First-principles data

Formula  Space group  Theory  Remark  Result
RbAlVF₆  No. 74  r2SCAN+U  -  calculated smallest direct gap 2.62 eV
Sr2GeS4  Pnma  HSE06 hybrid DFT  -  calculated smallest direct gap 3.31 eV; calculated energy gap including spin-orbit interaction 3.30 eV
Li2ScNpTe4  P2/m  HSE06 hybrid DFT  -  calculated smallest direct gap 0.88 eV
C₁₁H₁₂O₅S  No. 2  HSE06 hybrid DFT  -  calculated smallest direct gap 4.11 eV; calculated energy gap including spin-orbit interaction 4.11 eV
Rb₂Li₂PaSe₄  No. 12  HSE06 hybrid DFT  -  calculated smallest direct gap 2.27 eV
Rb2CaZnAs2  Ibam  HSE06 hybrid DFT  -  calculated smallest direct gap 1.84 eV; calculated energy gap including spin-orbit interaction 1.52 eV
La₃Cu₃As₄  No. 220  HSE06 hybrid DFT  -  calculated smallest direct gap 0.91 eV; calculated energy gap including spin-orbit interaction 0.86 eV
Sr₂AlGeAs  No. 11  HSE06 hybrid DFT  -  calculated smallest direct gap 0.96 eV; calculated energy gap including spin-orbit interaction 0.57 eV
Y₆OsI₁₀  No. 2  r2SCAN+rVV10  -  calculated smallest direct gap 0.33 eV; calculated energy gap including spin-orbit interaction 0.26 eV
Sr₂VN₃  No. 64  HSE06 hybrid DFT  -  calculated smallest direct gap 2.48 eV; calculated energy gap including spin-orbit interaction 2.48 eV
CsYMnI₆  No. 149  HSE06 hybrid DFT  -  calculated smallest direct gap 3.87 eV; calculated energy gap including spin-orbit interaction 3.64 eV
GeF₃  No. 132  HSE06 hybrid DFT  -  calculated smallest direct gap 5.42 eV; calculated energy gap including spin-orbit interaction 5.41 eV
BiMgFeO5  P21/c  HSE06 hybrid DFT  -  calculated smallest direct gap 2.12 eV; calculated energy gap including spin-orbit interaction 2.10 eV
Ag₂TaNbO₆  No. 123  HSE06 hybrid DFT  -  calculated smallest direct gap 3.05 eV; calculated energy gap including spin-orbit interaction 2.77 eV; calculated min. direct gap (incl. SOC) 2.95 eV
KNdS₂  No. 166  GW (G0W0 from r2SCAN)  4f levels left out  calculated smallest direct gap 4.41 eV; Z_VBM 0.77; quasiparticle renormalization factor Z at the CBM 0.81
K₂CaCl₄  No. 55  HSE06 hybrid DFT  -  calculated smallest direct gap 6.58 eV; calculated energy gap including spin-orbit interaction 6.56 eV